{"compound": "Au self-diffusion along the Σ5 (001) twist grain boundary in fcc Au", "method": "r²SCAN", "remark": "this method missed its lab check; may depend on the cell's width", "Au self-interstitial Em ∥ [310] [eV]": 0.24, "Au self-interstitial Em ∥ [-130] [eV]": 0.24}